Compound, Space group, Functional, Remark, Bulk/shear modulus ratio, Longitudinal speed of sound [km s⁻¹], Shear wave velocity [km s⁻¹], Mean acoustic wave velocity [km s⁻¹], Debye temperature θD [K], Minimum lattice thermal conductivity [W/m·K], lab value
Ga2Pd9Mn, "P4/mmm, no. 123", DFT-r2SCAN, "metallic, and in good metals electrons carry most of the heat", 3.81, 4.62, 2.04, 2.30, 279, 0.81, -
HfAg5, C2/m, DFT-r2SCAN, "metallic, and in good metals electrons carry most of the heat", 3.69, 3.71, 1.65, 1.87, 212, 0.57, -
ZnAgLa2, "Fm-3m, no. 225", DFT-r2SCAN, "metallic, and in good metals electrons carry most of the heat", 2.87, 3.33, 1.63, 1.83, 181, 0.40, -
MnLaB4, "Pbam, no. 55", DFT-r2SCAN, "metallic, and in good metals electrons carry most of the heat", 1.13, 7.54, 4.80, 5.28, 706, 1.9, -
VMnAs2, Pnnm, DFT-r2SCAN, "metallic, and in good metals electrons carry most of the heat", 1.31, 5.08, 3.13, 3.45, 400, 0.96, -
Pt5Ir, "Cmmm, no. 65", DFT-r2SCAN, "metallic, and in good metals electrons carry most of the heat", 3.63, 4.28, 1.92, 2.17, 261, 0.74, -
RhMo2V5, "I4/mmm, no. 139", DFT-r2SCAN, "metallic, and in good metals electrons carry most of the heat", 2.45, 6.60, 3.39, 3.80, 472, 1.3, -
V6O7F5, "P1, no. 1", r2SCAN+U, -, 2.25, 7.88, 4.16, 4.65, 627, 1.8, -
Ti9La4Si4O30, "C2/m, no. 12", r2SCAN+U, "metallic, and in good metals electrons carry most of the heat", 2.17, 7.22, 3.86, 4.31, 563, 1.6, -
sodium hexachlororhodate (Na3RhCl6), "P-31c, no. 163", DFT-r2SCAN, -, 2.39, 3.66, 1.90, 2.12, 219, 0.50, -
niobium monoboride (NbB), "Pnma, no. 62", DFT-r2SCAN, "metallic, and in good metals electrons carry most of the heat", 1.31, 8.56, 5.27, 5.81, 768, 2.1, NbB (Cmcm): Debye temperature = 566 K (0 K)
GaZnAg, "P3m1, no. 156", DFT-r2SCAN, "metallic, and in good metals electrons carry most of the heat", 5.72, 3.57, 1.34, 1.52, 179, 0.54, -
BiInPd14, "P4/mmm, no. 123", DFT-r2SCAN, "metallic, and in good metals electrons carry most of the heat", 4.16, 4.30, 1.83, 2.07, 246, 0.71, -
SnSrBa2N, "P4/mmm, no. 123", r2SCAN+rVV10, "metallic, and in good metals electrons carry most of the heat", 1.69, 3.74, 2.15, 2.39, 225, 0.45, -
Pd4SrAs2, "Cmmm, no. 65", DFT-r2SCAN, "metallic, and in good metals electrons carry most of the heat", 2.81, 3.80, 1.87, 2.10, 235, 0.60, -
CaLa2N, R3m, r2SCAN+rVV10, "metallic, and in good metals electrons carry most of the heat", 2.39, 3.57, 1.85, 2.07, 199, 0.42, -
Lu3AlO6, Cmc21, DFT-r2SCAN, -, 2.16, 5.54, 2.96, 3.31, 427, 1.2, -
Al3Ni4Mn, "R-3m, no. 166", DFT-r2SCAN, "metallic, and in good metals electrons carry most of the heat", 2.80, 6.22, 3.06, 3.44, 449, 1.3, -
Ta2Nb5Mo4, C2/m, DFT-r2SCAN, "metallic, and in good metals electrons carry most of the heat", 3.60, 5.21, 2.34, 2.64, 306, 0.83, -
La5YP6, C2/m, r2SCAN+rVV10, -, 1.59, 5.41, 3.17, 3.51, 349, 0.73, -
Ti7AlN8, "Fm-3m, no. 225", DFT-r2SCAN, "metallic, and in good metals electrons carry most of the heat", 1.51, 10.2, 6.07, 6.72, 950, 2.8, -
PtFe2V, "P4/mmm, no. 123", DFT-r2SCAN, "metallic, and in good metals electrons carry most of the heat", 1.89, 5.23, 2.91, 3.24, 409, 1.1, -
C6H8BaO10S2, "P-1, no. 2", r2SCAN+rVV10, -, 2.71, 4.58, 2.28, 2.55, 347, 1.1, -
double perovskite Mn2PrBaO6, -, r2SCAN+U, "metallic, and in good metals electrons carry most of the heat", 1.66, 6.86, 3.96, 4.40, 574, 1.6, -